First-principles data

formula & space group & case & theory & remark & result \\
\hline
SrCaGe & P4/nmm & (100) surface, 12.2 Å thin film & PBEsol & - & E$_{vac}$ − E$_{VBM}$ 2.9 eV \\
Zr$_2$Ti$_3$Al & P$\bar{6}$2c & neutral point defect Ti$_\text{i}$, 36-atom cell, chemical potentials of the pure elements & SCAN+rVV10 & doubtful: it includes the strain energy of another functional's geometry & E$_{form}$ 1.9 eV \\